Simulation summary

1. Cu (fcc) sigma-9 (114)[11̄0] symmetric tilt boundary containing In, one solute per 1.08 nm² of boundary area: DFT-r2SCAN (remark: not checked against measurements) surface segregation energy from a substitutional site in bulk Cu, solute at its most stable site on either fracture surface (negative if bound) -1.35 eV
2. Bi at the Cu(111)/3C-SiC(111) coincidence interface with Si-terminated SiC, solute coverage 1 atom per 0.72 nm², 13:9 coincidence cell, 13.9° rotation, SiC strained -1.4% and -1.4%: DFT-r2SCAN (remark: not checked against measurements; an idealized interface, with no sites tried inside the SiC; the conductor would break within itself first; includes a transfer of charge that parted faces wouldn't have) free-surface segregation energy of a solute from a substitutional site in bulk Cu to the SiC fracture surface (negative if bound) -4.12 eV
3. interfacial S at coincident Cu(111)/W(110), one solute per 1.11 nm² of interface, lattice-matched at 10:8 surface cells with a 5.3° twist, mismatch strain of -0.3% and -2.3% taken up by W: DFT-r2SCAN (remark: not checked against measurements; an idealized interface, with no sites tried inside the W; the conductor would break within itself first) surface segregation energy of the solute at the W fracture surface relative to a substitutional site in bulk Cu (negative = favorable) -3.95 eV
4. silicon at the coincidence-lattice interface between the (001) faces of Cu and TiN, solute coverage 1 atom per 0.83 nm², 13:9 coincidence cell, 33.7° rotation, TiN strained 1.5% and 1.5%: DFT-r2SCAN (remark: not checked against measurements; an idealized interface, with no sites tried inside the TiN) fracture-surface segregation energy of a solute in Cu, from a bulk substitutional site to the Cu fracture surface, negative if bound -0.42 eV